NaTl-type LiCd (Fd-3m): theory against experiment

### Melting point
| source | value | notes |
|---|---|---|
| GGA-PBEsol | 753.1 K | calculated |
| lab | 822 K | - |

### Lattice constant a
| source | value | notes |
|---|---|---|
| GGA-PBEsol | 6.598 Å | calculated |
| GGA-PBE | 6.718 Å | calculated |
| lab | 6.715 Å | B32 |
| lab | 6.703 Å | cubic |

### Thermal expansion at 300 K
| source | value | notes |
|---|---|---|
| GGA-PBEsol | 25.9 10⁻⁶/K | calculated |
| PET-OMAD-S (machine-learned potential) | 26.54 10⁻⁶/K | calculated |
| lab | 38 10⁻⁶/K | 293 K |